r2SCAN+U+rVV10 gives the MnC6O6N2H6S2F6 (021) surface (P-1, triclinic) (outermost layer ON, subsurface F, from the bulk band edges) a VBM depth below vacuum of 6.97 eV.

hybrid DFT (HSE06) gives the (100) surface of LiSr4Si4N8F (P4nc) (ending in SrSi over N, from the bulk band edges) a VBM depth below vacuum of 3.36 eV.

hybrid DFT (HSE06) gives a (001) slab of gadolinium yttrium oxide (GdY$_{15}$O$_{24}$) (C2) (YO$_{3}$ termination above GdY, from the bulk band edges) a VBM depth below vacuum of 5.72 eV.

hybrid DFT (HSE06) gives a (110) slab of zirconium germanate (ZrGeO$_{4}$) (I4$_{1}$/amd) (2 O termination above ZrGe, from the bulk band edges) a VBM depth below vacuum of 9.22 eV.